hexagonal Al6ZrSc2 (space group #191) by PET-MAD-S 1.6 (machine-learned potential) => VRH shear modulus G 65.21 GPa, VRH-averaged elastic modulus E 156.9 GPa, single-crystal elastic constant C11 182.9 GPa, single-crystal elastic constant C12 56.50 GPa, single-crystal elastic constant C13 48.89 GPa, single-crystal elastic constant C33 129.8 GPa
Y2LuScO6 (space group P21/c) by DFT-PBEsol => VRH shear modulus G 80.59 GPa, VRH-averaged elastic modulus E 208.4 GPa, Poisson's ratio from the Hill-averaged bulk and shear moduli 0.293, polycrystalline P-wave velocity 6.525 km s⁻¹, polycrystalline transverse sound velocity 3.530 km s⁻¹
rhombohedral Zn3Hg2Se3Te2 (space group #160) by Stillinger-Weber (force field) => VRH shear modulus G 21.10 GPa, VRH-averaged elastic modulus E 56.53 GPa, single-crystal elastic constant C11 92.61 GPa, single-crystal elastic constant C12 46.52 GPa, single-crystal elastic constant C13 40.79 GPa, single-crystal elastic constant C33 87.87 GPa
tetragonal In2AuPt11Sc2 (space group #139) by PET-OMAD-S (machine-learned potential) => VRH shear modulus G 76.66 GPa, VRH-averaged elastic modulus E 202.2 GPa, highest zone-center phonon frequency of the computed cell 247.0 1/cm, Poisson's ratio from the Hill-averaged bulk and shear moduli 0.319, polycrystalline P-wave velocity 4.061 km s⁻¹, polycrystalline transverse sound velocity 2.094 km s⁻¹
ScZrZn2 (space group P4/mmm) by PET-OMAD-S (machine-learned potential) => VRH shear modulus G 40.22 GPa, VRH-averaged elastic modulus E 105.3 GPa, single-crystal elastic constant C11 117.0 GPa, single-crystal elastic constant C12 76.22 GPa, single-crystal elastic constant C13 81.02 GPa, single-crystal elastic constant C33 116.2 GPa
cubic neptunium dihydride (NpH2) (space group #225) by MACE-MPA-0 (machine-learned potential) (remark: not the ground state) => VRH shear modulus G 14.78 GPa, VRH-averaged elastic modulus E 40.75 GPa, single-crystal elastic constant C11 67.85 GPa, single-crystal elastic constant C12 49.90 GPa, single-crystal elastic constant C44 20.64 GPa, Poisson's ratio from the Hill-averaged bulk and shear moduli 0.379
rhombohedral Au2Ti2C (space group #166) by PET-OMAD-S (machine-learned potential) => VRH shear modulus G 56.86 GPa, VRH-averaged elastic modulus E 151.8 GPa, single-crystal elastic constant C11 218.0 GPa, single-crystal elastic constant C12 106.6 GPa, single-crystal elastic constant C13 118.4 GPa, single-crystal elastic constant C33 264.3 GPa
trigonal Al6CuPt3 (space group #156) by PET-OMAD-S (machine-learned potential) => VRH shear modulus G 70.14 GPa, VRH-averaged elastic modulus E 179.5 GPa, single-crystal elastic constant C11 222.8 GPa, single-crystal elastic constant C12 95.33 GPa, single-crystal elastic constant C13 76.61 GPa, single-crystal elastic constant C33 279.7 GPa
rhombohedral In7P2As2Sb3 (space group #160) by PET-OMAD-S (machine-learned potential) => VRH shear modulus G 22.22 GPa, VRH-averaged elastic modulus E 57.77 GPa, single-crystal elastic constant C11 81.14 GPa, single-crystal elastic constant C12 31.45 GPa, single-crystal elastic constant C13 29.54 GPa, single-crystal elastic constant C33 90.91 GPa
triclinic PbSnCu8Pt6 (space group #2) by SevenNet-l3i5 (machine-learned potential) => VRH shear modulus G 35.01 GPa, VRH-averaged elastic modulus E 97.12 GPa, highest zone-center phonon frequency of the computed cell 199.8 1/cm, energy of mixing ΔE_mix (reference states: Pt3Cu4Sn and Pt3Cu4Pb, both in space group C2/m) 0.924 meV atom⁻¹, Poisson's ratio from the Hill-averaged bulk and shear moduli 0.387, polycrystalline P-wave velocity 3.666 km s⁻¹
tetragonal Ag2Ta3 (space group #139) by EAM (force field) (remark: doubtful: it relaxed to a cell whose proportions differ from the given one's by over 8%) => VRH shear modulus G 46.28 GPa, VRH-averaged elastic modulus E 125.0 GPa, single-crystal elastic constant C11 173.9 GPa, single-crystal elastic constant C12 120.4 GPa, single-crystal elastic constant C13 124.9 GPa, single-crystal elastic constant C33 163.4 GPa
tetragonal Zn2PdCo (space group #123) by PET-OMat-S (machine-learned potential) => VRH shear modulus G 58.26 GPa, VRH-averaged elastic modulus E 154.3 GPa, single-crystal elastic constant C11 184.7 GPa, single-crystal elastic constant C12 127.0 GPa, single-crystal elastic constant C13 126.0 GPa, single-crystal elastic constant C33 188.2 GPa